Calculated properties

Within PBEsol on HSE06 geometries, the V_Al–Ga_Al complex in aluminum nitride (AlN) (charge 0, spin 3/2, about Cs symmetry, nucleus: Al with 4 N at 1.86 to 1.89 Å, 1.86 Å from the atom with the most spin, mean of 2 alike, the lower in isotropic coupling's size of 2 such) is found to have a quadrupole coupling eQVzz/h of ²⁷Al of -2.99 MHz and a net spin on the atom (in its Voronoi cell) of 0.002 electrons.